P replacing Ti in ilmenite NiO3Ti (R-3, rhombohedral) (site fraction 1/8) was studied in r2SCAN (remark: not the ground state), where its cell parameter a equals 4.990 Å, its unit cell dimension c equals 13.71 Å, its average distance from the dopant site to its 6 nearest neighbors equals 1.750 Å and its lattice volume change on a per-atom basis equals -1.475 %.